Calculated properties

## hexagonal La2O3, V_O–Al_La center, charge +1, at a 6-fold site of O, C1 but nearly Cs symmetry, atom: the defect's Al, with 4 O as neighbours
DFT-r2SCAN results
Einstein wavenumber ν̃_E in the stiffest direction with the remaining atoms held fixed: 501 cm⁻¹
second-highest vibrational wavenumber from the single-atom partial Hessian (all other atoms frozen): 499 cm⁻¹
Einstein wavenumber along the softest principal axis (all other atoms fixed): 448 cm⁻¹

## one F atom on a free-standing h-BN sheet, one layer thick, with a 21.8° tilt boundary of pentagonal and heptagonal rings containing N–N bonds, relaxed defect asymmetric between its two sides, one designated the upper
RPBE-D3(0) on r²SCAN+rVV10 geometries results
remark: r2SCAN+rVV10 missed the one such barrier measured; bonds of the sheet break open; partly strain, at r2SCAN+rVV10's lattice constant
E(TS) − E(sheet) − E(free atom) for passage through the sheet: 1.10 eV
transition-state energy for crossing the sheet vs. ½ F2: 2.07 eV
energy relative to an adatom on the pristine sheet, at the transition state for passing through: 2.89 eV

## monoclinic ZrO2 (space group P2_1/c, monoclinic), V_O–Sc_Zr center, charge 0, spin 1/2, on the O site with 3 Zr at a mean 2.09 Å, about C1 symmetry, nucleus: Zr with 6 O at 2.04 to 2.26 Å, with the most spin
DFT-HSE06 results
remark: not checked against measurements
CQ(⁹¹Zr): -50.7 MHz
asymmetry parameter η: 0.55

## O interstitial in 1:2:1 (In:Ga:Zn) amorphous In-Ga-Zn oxide, at a site where it rests at charge 0 as a peroxide ion, with O bonded to In at 2.11 Å, In at 2.21 Å, and O bonded to Zn at 2.03 Å, Zn at 2.21 Å, In at 2.25 Å
DFT-HSE06 results
remark: a learned potential made the glass; not checked against measurements, and a related check on crystals missed; a single hole may be bound too weakly; one site in one model
effective U parameter (correlation energy): -1.31 eV

## the aqueous cleavage of the Si-C bond of SiF3-CH=CH2 (a cluster model of a low-k film, as made or after a plasma) by acid hydrolysis with H3O⁺, 3 further explicit waters, etchant at 1 mol/L, an alternative to the lowest path found, associative path
DLPNO-CCSD(T)/CBS//B3LYP-D4 plus ωB97M-V/SMD solvation results
remark: this method missed its lab check; probably too high, as the hydronium must stay beside the bond
maximum Gibbs energy rise from the reactants or any minimum to a later transition state at 25 °C: 167.6 kJ mol⁻¹

## Rh (space group Fm-3m), Al-N pair (Al on Rh's site and interstitial N), 108-site supercell, 2.08 Å apart, sharing 4 host neighbours, N beside 5 Rh
DFT-r2SCAN results
remark: not checked against measurements
binding energy Eb (positive values indicate an attractive interaction): -0.122 eV

## metathesis reaction SiHCl3 + BBr3 → SiHBrCl2 + BBr2Cl in the gas phase
transition-state theory with Eckart tunneling on r²SCAN-D4//ωB97X-D3(BJ) results
remark: not checked against measurements
log10 of the high-pressure-limit rate constant (cm³ molecule⁻¹ s⁻¹) at 100 °C: -32.2
log10 of the high-pressure-limit rate constant (cm³ molecule⁻¹ s⁻¹) at 200 °C: -28.6
log10 of the high-pressure-limit rate constant (cm³ molecule⁻¹ s⁻¹) at 300 °C: -26.2
log10 of the high-pressure-limit rate constant (cm³ molecule⁻¹ s⁻¹) at 400 °C: -24.5

## non-crystalline In–Ga–Zn oxide with [In]:[Ga]:[Zn] = 2:3:1, O atom (bonded to 1 In and 2 Ga; 2.84 Å from the defect) at interstitial H (charge +1; as a hydroxyl; nearest metals Ga at 2.3 Å, Ga at 2.6 Å, In at 2.6 Å, In at 3.0 Å and Ga at 3.0 Å)
DFT-r2SCAN results
remark: not checked against measurements; a learned potential made the glass; without the cell's charged background, about 0.2 eV higher per unit of positive charge; with the core hole its sign may differ
O 1s binding energy shift in the initial-state approximation, relative to the O mean in the pristine film: 0.38 eV
ΔEB(O 1s, initial state) with respect to the same site in the defect-free cell: 0.11 eV

## gas-phase ligand exchange Rh(EtCp)(chd) + AlCl3 → Rh(chd)Cl + Al(EtCp)Cl2, chd: 1,3-cyclohexadiene
PBE0-D3(BJ)//ωB97X-D3(BJ) results
remark: not checked against measurements
relative enthalpy ΔH of the singlet TS in step 1 of 2 at 298 K (separated reactants as zero): -24.6 kJ mol⁻¹

## Ge(111), with one H on each top Ge atom, etch step (*Ge)GeH3 + HF(g) + H2O(g) → *GeH + GeH3F(g) + H2O(g) (HF breaking the last Ge-Ge back bond, with H2O as the proton's relay), 1.25 nm² cell
r²SCAN+rVV10 results
ΔZPE‡ (relative to the adsorbed state): 0.00 eV
ΔE_ZPE of the transition state vs. separated reactants: 0.15 eV
zero-point contribution to the pre-reaction co-adsorption energy of the two molecules: 0.15 eV
zero-point energy correction to the reaction energy from separated reactants to separated products: 0.01 eV

## gas-phase electron-impact dissociative ionization Co(SiH3)(CO)2 + e⁻ → Co(SiH3)(CO)⁺ (rearranged) + CO + 2e⁻
PBE0-D3(BJ)//ωB97X-D3(BJ) results
remark: not checked against measurements; a ground state's spin is unsure
0 K thermochemical limit for the reaction: 8.60 eV

## (0001)-oriented 4H-SiC in which every outermost silicon atom carries one hydrogen atom, etch step (*C)3Si• + XeF2(g) → (*C)3SiF + XeF(g) (the dangling bond taking F from XeF2), 0.98 nm² surface cell
HSE06-D3(BJ)//r²SCAN+rVV10 results
remark: on the hexagonally stacked one of this polytype's two terraces
theoretical HOMO–LUMO gap of the thin slab before the step, including surface states: 2.21 eV
highest occupied orbital energy of the initial slab on the absolute vacuum scale: -5.63 eV
E_LUMO (slab, before reaction, vs. vacuum): -3.42 eV
theoretical post-step slab gap (thin slab, incl. surface states, free of gaseous products): 3.42 eV
vacuum-referenced energy of the slab's highest occupied state after reaction and desorption of any volatile product: -6.71 eV
vacuum-aligned lowest unoccupied level of the product slab, free of gaseous products: -3.29 eV